CsRb$_2$Au$_3$P$_2$ [R$\bar{3}$m, #166]
functional: PBEsol+D3
remark: doubtful: it includes the strain energy of another functional's geometry
ΔE$_f$: -0.41 eV/atom

Na2GeBr2Cl2 [Cmmm]
functional: revTPSS
ΔE$_f$: -1.34 eV/atom

KRhS$_2$ [P$\bar{3}$m1, #164]
functional: rev-vdW-DF2
ΔE$_f$: -0.94 eV/atom

Ba$_3$Pb$_2$SnS$_6$ [C2, #5]
functional: DFT-HSE06
ΔE$_f$: -1.40 eV/atom

Rh$_2$CuSi$_2$ [P4/mbm, #127]
functional: DFT-PBEsol
ΔE$_f$: -0.61 eV/atom

trititanium tetranitride (Ti$_3$N$_4$) [R$\bar{3}$m, #166]
functional: DFT-PBEsol
ΔE$_f$: -1.46 eV/atom

ZnCdHg$_2$S$_4$ [I$\bar{4}$, #82]
functional: DFT-PBEsol
ΔE$_f$: -0.46 eV/atom

Ga$_2$AlSb$_3$ [C222$_1$, #20]
functional: DFT-PBEsol
ΔE$_f$: -0.12 eV/atom